Computed values

- NbTaV in Imma: DFT (LDA) (remark: doubtful: it includes the strain energy of another functional's geometry) mixing enthalpy with respect to Fd-3m NbV2 and Fd-3m NbTa2 11.82 meV atom⁻¹
- BaLaZn2Si2 in P-3m1, biaxially strained by -2% in the (0001) plane: DFT-r2SCAN N(E) within ~0.2 eV of E_F 0.537 states/eV per atom, E(ε) − E(0) 9.679 meV atom⁻¹, mean in-plane stress σ_∥ (positive = tensile) -3.286 GPa
- NaCaLaH6 in P3: TASK (remark: doubtful) hole effective mass (harmonic mean over directions) 1.911 mₑ
- BaSrLaRuO6 in R3: rSCAN (remark: not the ground state) net magnetization 0.30 Bohr magnetons per atom